BLYP predicts that Ca2HgO3 [Immm] has a vt (polycrystal) of 1.942 km/s and an elastic Debye temperature θD of 265.2 K.
r²SCAN gives RbAu3S2 [C2/m] a volume per atom of 28.1 Å^3/atom.
PBEsol gives LaFePdSb2 [P4/nmm] a volume per atom of 20.6 Å^3/atom.
PBEsol predicts that MgHg2Zn2Se5 [R3m] has a calculated Eg of 0.00 eV.
MACE-MPA-0 (machine-learned potential) predicts that Mn8Ga [I4/mmm] has a volume per atom of 11.6 Å^3/atom.
r²SCAN gives RuPt2AgCu4 [R-3m] (+0.5% biaxial strain in the (11-20) plane) a magnetic moment of 0.29 μ_B/atom.
v2-sregTM predicts that ZrGa2-type TiAl2 (+4.5% shear deformation between [001] and [010]) has a calculated Eg of 0.00 eV.
HSE06 predicts that PtS [P42/m] (+1% biaxial strain in the (100) plane) has a calculated Eg of 1.15 eV. In experiments on unstrained PtS (P42/mmc), the band gap is 0.64 eV (thermal gap).
TPSS gives CoPtNiSi3 [Pmm2] ((100) plane strained biaxially by +0.5%) a N(E) within ~0.2 eV of EF of 0.540 states/eV per atom.
PET-OMat-S (machine-learned potential) gives Ga3Al5N7P [P3m1] a volume per atom of 11.9 Å^3/atom.
MACE-MPA-0 (machine-learned potential) predicts that TaTiCo3Cu [R3m] (+2.4% uniaxial deformation along [0001], cell otherwise fixed) has a strain energy per atom of 6.594 meV atom⁻¹ and an applied uniaxial stress (σ > 0 for tension) of 6.729 GPa.
PBEsol predicts that VMnCo4Ga2 [R-3m] ((0001) plane strained biaxially by -1.5%) has a volume per atom of 11.2 Å^3/atom.
HSE06 predicts that Rh6CoNiAl8 [I4/mmm] ((001)-plane biaxial strain: +3%, cell clamped out of plane) has a N(E) within ~0.4 eV of EF of 0.253 states/eV per atom, a strain energy per atom of 32.94 meV atom⁻¹ and a mean in-plane normal stress in the tension-positive convention of 12.82 GPa.
LDA predicts that C4H10N12O8 [C2/c] (P = 3 GPa) has a calculated Eg of 2.88 eV.
PBEsol+DMFT gives RhIn3 [P42/mnm] (P = 8 GPa) a maximum long-time d-shell magnetic moment in the paramagnetic phase of 0.001 μ_B, a maximum equal-time d-shell moment of 1.109 μ_B and a quasiparticle mass renormalization of 1.031.
LDA gives Ta4RhIn [I422] a volume per atom of 17.4 Å^3/atom.